Calculated properties

DD-r2SCAN predicts that a Si–N defect pair ($\mathrm{Si_{Ga}}$–$\mathrm{N_{As}}$) in zinc blende gallium(III) arsenide (in its lowest form at each charge) has a relaxation volume (charge -1, Fermi level at the valence band top) of -24.1 Å³, a relaxation volume (charge -1, Fermi level at the conduction band bottom) of -42.3 Å³, a slope of the formation energy with tensile biaxial strain in the (001) plane (charge -1, Fermi level at the valence band top, minimum over orientations) of 101 meV/%, a slope of the formation energy with tensile biaxial strain in the (001) plane (charge -1, Fermi level at the valence band top, maximum over orientations) of 185 meV/%, a slope of the formation energy with tensile strain under uniaxial stress along [110] (charge -1, Fermi level at the valence band top, minimum over orientations) of -29 meV/% and a slope of the formation energy with tensile strain under uniaxial stress along [110] (charge -1, Fermi level at the valence band top, maximum over orientations) of 128 meV/%.

ωB97M-V/SMD//B3LYP-D4 with no outer waters predicts that the aqueous [Te(C$_{4}$H$_{4}$O$_{6}$)(OH)$_{2}$] complex (seesaw, singlet, ligand bound by 1 alcohol O and 1 carboxyl O, protonated at alcohol O and carboxyl O; ligand, in any protonation state: L-tartrate) has a HOMO energy of -10.374 eV, a LUMO energy (may be a diffuse state) of -0.010 eV, a continuum solvation energy of -169.0 kJ/mol and a dipole moment of 11.31 D.

PBEsol on HSE06 geometries predicts that a Ti–Sc defect pair ($\mathrm{Ti_{Al}}$–$\mathrm{Sc_{Al}}$) in wurtzite aluminum nitride (charge 0, spin 1/2, about Cs symmetry, nucleus: Al with 4 N at 1.85 to 1.90 Å, 3.19 Å from the atom with the most spin, mean of 2 alike) has a quadrupole coupling eQVzz/h of ²⁷Al of 2.41 MHz and a net spin on the atom (in its Voronoi cell) of 0.008 electrons.

G0W0@ωB97X-D3(BJ)//ωB97X-D3(BJ) predicts that gaseous Te(OH)(OEt) (name: ethoxo(hydroxo)tellurium) (remark: not checked against measurements) has a binding energy of occupied level 8 (counted from the highest, with levels of like energy grouped) of 14.4 eV, a binding energy of occupied level 9 (counted from the highest, with levels of like energy grouped) of 15.3 eV, a binding energy of occupied level 10 (counted from the highest, with levels of like energy grouped) of 16.2 eV, a binding energy of occupied level 11 (counted from the highest, with levels of like energy grouped) of 16.7 eV, a binding energy of occupied level 12 (counted from the highest, with levels of like energy grouped) of 19.6 eV and a binding energy of occupied level 13 (counted from the highest, with levels of like energy grouped) of 20.9 eV.

r2SCAN+rVV10 gives the etch step (*Si)CH3 + H(g) → *Si• + CH4(g) (H• breaking the last C-Si back bond, from the C side; once the site has reacted with 2 H2) on SiC (4H polytype, (000$\bar{1}$) surface, each top C singly H-terminated) (0.98 nm² cell) (remark: may include the relief of strain in an etched pit; on the hexagonally stacked one of this polytype's two terraces) a highest occupied level of the slab (after the step, with any gaseous product gone, relative to vacuum) of -2.29 eV, a lowest unoccupied level of the slab (after the step, with any gaseous product gone, relative to vacuum) of -1.34 eV and a change in the cell's outward dipole (after the step, with any gaseous product gone, from the surface before the step) of 0.06 e Å.

r2SCAN+rVV10 predicts that In/Y co-doped zinc-blende AlN (16.7% In and 16.7% Y, as fractions of cation sites) (stress-free, one quasi-random Al32In8Y8N48 cell) (remark: not checked against measurements) has a lattice constant a of 4.608 Å.

CCSD(T)//ωB97X-D3(BJ) predicts that the gas-phase dissociative ionization e⁻ + OsCp2 → OsCp⁺ + Cp + 2 e⁻ (remark: not checked against measurements) has a thermochemical threshold energy at 0 K of 12.90 eV.

HSE06 on r2SCAN geometries gives a Ga atom (bonded to 5 O; 2.56 Å from the defect) at interstitial H (charge +1; as a hydroxyl; nearest metals Zn at 2.3 Å, In at 2.4 Å, Ga at 2.6 Å, In at 2.6 Å and Ga at 2.8 Å) in amorphous indium gallium zinc oxide with an atomic ratio of In:Ga:Zn = 1:2:1 (remark: such values missed their lab check; a learned potential made the glass) a quadrupole coupling C_Q of ⁷¹Ga of -28.8 MHz.

DD-PBE0 on r2SCAN geometries gives interstitial Ti in a-SiCN:H with 39 at.% H (charge +2, Fermi level at mid-gap, mean over cells' lowest sites) (remark: not checked against measurements; the glass is a bond-switching model; the glass settled further in some cells; this method may prefer other sites) a solution energy (against a free Ti atom) of -2.51 eV.

dielectric-dependent range-separated hybrid r2SCAN predicts that a vacancy of B beside O on N's site in free-standing monolayer h-BN (remark: the conduction band edge is a weakly bound state; an unsure charge correction; such values missed their lab check) has a transition level below conduction band (-1/-2) of 0.21 eV.

PBEsol on r2SCAN geometries gives Cr replacing Hf in hafnium mononitride (Fm$\bar{3}$m) (rich limits set by the pure elements or spontaneous vacancies, ignoring other compounds) (remark: not checked against measurements) a solution energy (Hf-rich, Cr from bulk Cr) of 2.98 eV and a solution energy (N-rich, Cr from bulk Cr) of 1.09 eV.

HSE06 gives Ge on Zr's site next to Ti on Zr's site in monoclinic ZrO2 (P21/c) (in its lowest form at each charge) (remark: not checked against measurements) a change in formation energy at a hydrostatic volume change of -1.5% (charge -2, Fermi level at the valence band top) of 89 meV, a change in formation energy at a hydrostatic volume change of +1.5% (charge -2, Fermi level at the valence band top) of -64 meV, a change in formation energy at -2% biaxial strain in the (001) plane (charge -2, Fermi level at the valence band top) of 144 meV, a change in formation energy at +2% biaxial strain in the (001) plane (charge -2, Fermi level at the valence band top) of -188 meV, a change in formation energy at -1% strain under uniaxial stress along [100] (charge -2, Fermi level at the valence band top) of 99 meV and a change in formation energy at +1% strain under uniaxial stress along [100] (charge -2, Fermi level at the valence band top) of -100 meV.